First-principles data

Within RPBE//r2SCAN+rVV10, the etch step *Hf + *OH + HBr(g) → *Hf-Br + H2O(g) (HBr turning OH into H2O) on aminated monoclinic HfO2(001), with 3.8 bridging NH2 and 3.8 bridging OH per nm² (simulation cell with a 1.06 nm² cross-section parallel to the surface) (remark: not checked against measurements; a lower path may exist; other bonds change too; the surface is metastable, as it has a lower form) is found to have a reverse barrier (from the adsorbed products) of 1.01 eV and an overall barrier (largest rise from any state to a later one, desorption included) of 1.14 eV.
the aqueous cleavage of the Si-H bond of Si(OH)F2-H by F⁻ (3 further explicit waters, etchant at 1 mol/L, associative path) was studied in PBE0-D3(BJ)/SMD//B3LYP-D4 (remark: this method missed its lab check), where its Gibbs energy barrier at 25 °C (largest rise from the reactants or any minimum reached first) equals 92.4 kJ/mol and its log10 of the Eyring rate per bond in s⁻¹ (25 °C, 1 mol/L of etchant) equals -3.4.
SiMe2(NMe2)2 adsorbed on bare Ru(0001) (non-dissociative adsorption, θ = 0.99 nm⁻²) was studied in r2SCAN+rVV10, where its net Bader charge on the adsorbate equals 0.05 e and its work function change on adsorption equals -2.09 eV.
Within scalar-relativistic CCSD(T), an isolated system of one neutral selenium atom and one neutral zirconium atom (lowest electronic state found, head-on collision, vs. center-of-mass energy) (remark: not checked against measurements) is found to have a distance of closest approach (at 1 eV) of 1.792 Å, a distance of closest approach (at 3 eV) of 1.737 Å, a distance of closest approach (at 10 eV) of 1.608 Å, a distance of closest approach (at 30 eV) of 1.412 Å, a distance of closest approach (at 300 eV) of 0.865 Å and a distance of closest approach (at 1000 eV) of 0.623 Å.
Within LAK on r2SCAN geometries, a Ga atom (neighbours O at 1.85, 1.85, 1.86 and 1.93 Å; nearest metal Ga at 3.05 Å; 4.61 Å from the defect) at an O vacancy (charge +1; the missing O was bonded to 1 In and 2 Ga; nearest metals Ga at 1.8 Å, Ga at 2.0 Å, In at 2.1 Å, Ga at 3.6 Å and Ga at 3.6 Å) in In-Ga-O in the amorphous phase (In:Ga at. ratio 1:5) (remark: a learned potential made the glass; this form is never the stable one in HSE06) is found to have a net s spin on the atom (in its PAW sphere) of 0.003 electrons, a net p spin on the atom (in its PAW sphere) of 0.003 electrons and a net d spin on the atom (in its PAW sphere) of 0.001 electrons.
free-standing 2H-WSe2 monolayer with P replacing one Se atom and a neighbouring Se atom missing from the same plane was studied in HSE06 (remark: not checked against measurements), where its formation energy when neutral (from black P and solid Se) equals 4.38 eV.
Within r2SCAN, C (Fd-3m) (in tension along [110], other stresses relaxed) is found to have a transverse strain (along [001], at 15% tensile strain) of -1.4 % and a transverse strain (along [001], at 17.5% tensile strain) of -1.6 %.
A surface Cl atom (bonded to Ge; level with the surface's top heavy atom; one of 9 alike) of Cl/Ge(111) (1 ML, one Cl on each top Ge) was studied in PBEsol ΔSCF on r2SCAN+rVV10 geometries, where its core-level Cl 2p3/2 binding energy (from the vacuum level, calibrated to one measured line) equals 204.22 eV.
wz-AlN with a cation-site Ga concentration of 66.7% (zero pressure, one Ga32Al16N48 SQS, single-domain state) was studied in HSE06 (remark: not checked against measurements), where its elastic constant C11 equals 379 GPa, its elastic constant C12 equals 136 GPa, its elastic constant C13 equals 100 GPa, its elastic constant C33 equals 403 GPa and its elastic constant C44 equals 106 GPa.
Within PBEsol (partly with r2SCAN force constants) + T-matrix and Boltzmann transport, As replacing Ga in Ga1 In1 O4 Zn1 (R3m, rhombohedral) (orientationally averaged, ordered configuration, +2 charge state, without scattering by free carriers) (remark: the same calculation in r2SCAN missed its lab check on dopants that give free carriers; the defect's scattering is probably a little low; the real, disordered material conducts heat much less well) is found to have a threshold defect concentration (lowering the lattice thermal conductivity at 300 K by 10%) of 1.1e+20 cm⁻³.
Within PBEsol ΔSCF on r2SCAN+rVV10 geometries, an O atom (bonded to C, and to Mo of the surface) of intact adsorbed CO2 on Mo(110), with half a layer of O in threefold hollows (2×1) (coverage 0.89 per nm²) (remark: not checked against measurements) is found to have a core-level O 1s binding-energy shift (relative to O bonded to C in gaseous CO2, after adding the adsorbate-free surface's work function) of -5.58 eV.
Within RPBE, RhAl(110)/α-quartz SiO2(0001) CSL heterointerface (O-terminated SiO2) with interstitial N (areal solute density 1/1.25 nm⁻², commensurate 10:6 surface cells, θ = 0°, ε(SiO2) = 0.9%, -1.1%) (remark: not checked against measurements; an idealized interface, with no sites tried inside the SiO2; the partner has distorted) is found to have a segregation energy from an interstitial site in bulk RhAl (negative if bound) (most stable site) of -2.93 eV.
Within PBEsol, the band of the umbrella of CH3 bonded to N (3 modes per cell) at the reacting site after the step Si-H* + Hf(NEtMe)4 → Si-Hf(NEtMe)3* + HNEtMe on (2×1)-reconstructed Si(100) surface with each dimer atom capped by a single H (cell covering 1.2 square nanometres) (remark: not checked against measurements; the product may have lower forms; rough, from few k-points) is found to have an infrared intensity (per cell, summed over both in-plane directions) of 42 km/mol.
Within HSE06, V_O with added N near the a-Al2O3/a-InGaZn4O7 interface (1.9 angstroms inside the Al2O3 (amorphous) from interface 1) (remark: one site in one model; a metastable level; this method missed its lab check) is found to have a transition level above valence band of amorphous InGaZn4O7 (+1/0) of 1.72 eV.
a-HfO2 sandwiched between two TiN(001) electrodes (interface no. 2) was studied in r2SCAN (remark: one small model of the interface), where its areal density of N-Hf bonds from electrode to oxide equals 5.2 per nm², its mean length of N-Hf bonds from electrode to oxide equals 2.23 Å, its areal density of Ti-O bonds from electrode to oxide equals 11.2 per nm² and its mean length of Ti-O bonds from electrode to oxide equals 2.20 Å.
the reaction PH* → H* + P* on Rh(211) was studied in rev-vdW-DF2 (remark: this method missed its lab check), where its activation barrier from the adsorbed reactant equals 0.18 eV.
Within LDA, monoclinic (P21/c) Hf0.5Zr0.5O2 with Be on 3.12% of the cation sites and compensating vacancies on 1.56% of the O sites (clamped to the polar phase's (111) plane at 0% biaxial strain, in its own lowest orientation, one quasi-random Zr16Hf15BeO63 cell) (remark: not checked against measurements; the monoclinic phase is strongly distorted) is found to have a mean static permittivity (at fixed strain) of 25.3, a static permittivity normal to the film (at fixed strain, with its long axis at about 55° to the film's normal, its twofold axis at about 55° to the film's normal and the normal within its acute angle) of 23.5, a mean optical permittivity of 5.08, a lowest principal static permittivity (at fixed strain) of 17.6, a middle principal static permittivity (at fixed strain) of 24.0 and a highest principal static permittivity (at fixed strain) of 34.4.
Within ωB97X-D3(BJ), the transition state of the gas-phase ligand exchange WH2Cp2 + AlH3 → WH3Cp + AlH2Cp (singlet pathway, elementary step 1 of 2) is found to have a magnitude of the imaginary frequency of 580 cm-1, a W-Al distance (additional bond between the two reactants) of 3.07 Å, a W-Al Mayer bond order (additional bond between the two reactants) of 0.22 and a total Hirshfeld charge on the first reactant's atoms of 0.32 e.
Within transition-state theory on r2SCAN+rVV10, the reaction N-H* + HfCl4 → N-HfCl3* + HCl at a full inhibitor layer of acetic acid (bound by AcOH + NH2* → C2H3O2* + NH3; 4.3 per nm²) on amorphous Si3N4 with 4.3 NH2 and 4.3 NH per nm² (1.16 nm² cell, gas at 10 Pa) (remark: not checked against measurements; its edge-sharing tetrahedra may be unusually reactive; one patch of a glass that a learned potential made; the slab has a lower form; with estimated vibrations) is found to have a Arrhenius activation energy of the reaction from the adsorbed state (250 °C) of 2.14 eV, a log10 of the prefactor of the reaction from the adsorbed state in s⁻¹ (250 °C) of 13.1, a log10 of the rate constant of the reaction from the adsorbed state in s⁻¹ (250 °C) of -7.5 and a log10 of the reaction probability per collision (250 °C) of -8.1.
an O vacancy near the interface of amorphous Al2O3 on bixbyite In2O3(001) (0.1 Å into the bixbyite In2O3 from interface 2, total charge 0, reaction: the O vacancy + H2 → 2 H on its cations) was studied in HISS (remark: one path at one site in one model; may include a change elsewhere in the stack; not checked against measurements), where its reaction energy (final less initial state) equals -0.58 eV.
Within PBEsol + transition-state theory with r2SCAN vibrations, the Zr adatom on Al-terminated D023 Al3Zr(112) (ideal cut, lowest-energy termination) (remark: the same calculation in r2SCAN missed its lab check on pure metals' adatoms; uses lower magnetic states in which it wasn't relaxed) is found to have a log10 of the defect's own diffusion coefficient in cm²/s at 300 °C (along [-110]) of -9.1, a log10 of the surface mass-transport diffusivity δD in cm³/s at 100 °C (along [-110], stoichiometric crystal) of -45.7, a log10 of the surface mass-transport diffusivity δD in cm³/s at 300 °C (along [-110], stoichiometric crystal) of -33.3 and a log10 of the surface mass-transport diffusivity δD in cm³/s at 400 °C (along [-110], stoichiometric crystal) of -29.8.
S replacing O in argutite (GeO2) was studied in r2SCAN with HSE06 band edges, where its zero phonon line (electron capture at charge +1) equals 2.28 eV, its relaxation energy (electron capture at charge +1) equals 0.90 eV, its mean phonon energy (electron capture at charge +1) equals 74 meV, its lower bound on the Huang Rhys factor (electron capture at charge +1) equals 12.3, its classical barrier to nonradiative capture (electron capture at charge +1) equals 0.52 eV and its emission width at 300 K (electron capture at charge +1) equals 0.64 eV.
Within r2SCAN + SOC, Ge4 Ir1 (P3121, trigonal) (structure optimized with r2SCAN) is found to have a mean Fermi velocity of 3.56 ×10⁵ m/s.
the gas-phase dissociative electron attachment e⁻ + SnH3(vinyl) → SnH3 + C2H3⁻ was studied in r2SCAN-D4//ωB97X-D3(BJ) (remark: not checked against measurements), where its thermochemical threshold energy at 0 K equals 2.48 eV.
Within PBEsol, Cu-vacancy-assisted migration of Cu-site Mo in Cu (path: the lowest for long-range travel) (remark: a rival form or path lies close; this method missed its lab check) is found to have a migration barrier at a hydrostatic volume change of -1.5% of 0.917 eV, a migration barrier at a hydrostatic volume change of +1.5% of 0.943 eV, a migration barrier at -2% biaxial strain in the (111) plane in the most favourable orientation of 0.824 eV, a migration barrier at +2% biaxial strain in the (111) plane in the most favourable orientation of 0.862 eV, a migration barrier at -1% strain under uniaxial stress along [100] in the most favourable orientation of 0.889 eV and a migration barrier at +1% strain under uniaxial stress along [100] in the most favourable orientation of 0.858 eV.
The initial uptake of tricarbonyl(trimethylenemethane)ruthenium after the inhibitor (dimethylamino)trimethylsilane (100 Pa; a layer with a one-molecule gap in each cell wherever it stays) on amorphous Si3N4 with 4.3 NH2/nm² and 4.3 NH/nm² vs amorphous SiO2 with 4.1 OH/nm² (precursor partial pressure 10 Pa) was studied in transition-state theory on r2SCAN+rVV10 (no better than guessing on published processes) (remark: this method missed its lab check on sticking probabilities; first steps on ideal surfaces, not a film's selectivity; one patch of a glass that a learned potential made; the limits are for a further step that takes 1 s or no time; the reference surface relaxed to a lower form; the slab has a lower form; this approach missed its lab check on selectivity; uptake on SiO2 is rough), where its lower limit of log10 of the uptake rate on Si3N4 over that on SiO2 (150 °C) equals 4.2, its lower limit of log10 of the uptake rate on Si3N4 over that on SiO2 (250 °C) equals 1.8, its upper limit of log10 of the uptake rate on Si3N4 over that on SiO2 (150 °C) equals 8.3 and its upper limit of log10 of the uptake rate on Si3N4 over that on SiO2 (250 °C) equals 8.6.
Within PBEsol ΔSCF on r2SCAN geometries, an N atom (bonded to 6 Ta at 2.15 to 2.40 Å; 4.4 Å into the electrode from the electrode's outer plane) in a stack of amorphous HfO2 between TaN(001) electrodes (remark: atoms' shifts narrowly missed their lab check; one small model of the interface) is found to have a core-level N 1s binding energy (from the Fermi level, calibrated to one measured line) of 398.20 eV, a core-level N 1s binding-energy shift (relative to the mean line inside the electrode) of 0.03 eV, an initial-state part of the N 1s shift (relative to the mean line inside the electrode) of 0.03 eV and a final-state (screening) part of the N 1s shift (relative to the mean line inside the electrode) of 0.00 eV.
Within one-shot HSE06 on r2SCAN+rVV10 orbitals and geometries, a free-standing ZrO2 slab (parent phase: antipolar orthorhombic Pbca, orientation: (201), cation layers: 8) (indices based on a 10.1 × 5.3 × 5.1 Å unit cell, bare surfaces) (remark: not checked against measurements; the k-mesh can miss a band edge) is found to have an electron affinity (from the bulk band edge, mean of both faces) of 1.59 eV.
Within PBEsol, wurtzite Al0.67Sc0.33N in which Si replaces 2.08% of the cations and C replaces 2.08% of the anions (zero pressure, one Al31Sc16SiCN47 SQS, single-domain state) (remark: not checked against measurements) is found to have an elastic constant C11 of 297 GPa, an elastic constant C12 of 150 GPa, an elastic constant C13 of 132 GPa, an elastic constant C33 of 186 GPa and an elastic constant C44 of 98 GPa.
An ordered monolayer of the amine C10H6F17N (R-NH2 → RNH2*, R = 1H,1H,2H,2H-perfluorodecyl) on bare W(110) surface (3.54 molecules per square nanometre, with 1 in the computational cell) was studied in optB88-vdW on rev-vdW-DF2 geometries (remark: this kind of calculation missed its lab check; such changes were mostly too negative; noisy by about 0.05 eV), where its change in work function on coating equals -1.35 eV.
Within ωB97M-V without VV10//ωB97X-D3(BJ), gaseous BFBr (name: bromofluoroboron) is found to have a dipole moment of 0.11 D.
Within r2SCAN + T-matrix and Boltzmann transport, C on Ga's site in zinc-blende GaSb (F-43m) (charge +1, no free-carrier scattering, 1e20 defects/cm³) (remark: this method missed its lab check on dopants that give free carriers; the defect's scattering is probably a little low) is found to have a mean phonon-defect scattering rate (0.5 THz) of 0.026 ns⁻¹, a mean phonon-defect scattering rate (1 THz) of 0.74 ns⁻¹, a mean phonon-defect scattering rate (1.5 THz) of 18 ns⁻¹, a mean phonon-defect scattering rate (2 THz) of 65 ns⁻¹ and a mean phonon-defect scattering rate (3 THz) of 12 ns⁻¹.